Computed values

| compound | space group | functional | formation energy [eV/atom] |
|---|---|---|---|
| V4Re | R-3m | r²SCAN | -0.26 |
| Mg3IrH5 | C2 | r²SCAN | -0.37 |
| Co2Pt9Cu | P4/mmm | r²SCAN | -0.13 |
| Tl4ScPu3S8 | R-3m | r2SCAN+rVV10 | -1.53 |